{"compound": "amorphous SiO₂ with a methylated surface, used as a model of SiOCH, having 2.8 Si-CH₃ and 1.4 OH per square nanometer", "system": "reaction C2H3O2* + H2 → AcOH + H* at a full inhibitor layer of acetic acid (bound by AcOH + OH* → C2H3O2* + H2O; 0.7 per nm²), 1.45 nm² cell, gas at 10 Pa", "method": "transition-state theory on HSE06-D3(BJ)//r2SCAN+rVV10", "remark": "r2SCAN+rVV10 missed its lab check on layers' densities and losses; one patch of a glass that a learned potential made; the slab may have a lower form", "Arrhenius activation energy E_a with the adsorbed state as initial state, T = 250 °C [eV]": 1.46, "log10 k_fwd (k_fwd in s⁻¹, adsorbed reactant) at 250 °C": -4.5, "log10 of the reverse rate constant in s⁻¹ at 250 °C": 4.2, "activation energy from the local Arrhenius slope for gaseous product desorption at 250 °C [eV]": 0.34, "lg(k_des/s⁻¹) for gaseous product desorption, T = 250 °C": 12.8, "log10 of the reactive uptake coefficient at 250 °C": -16.9}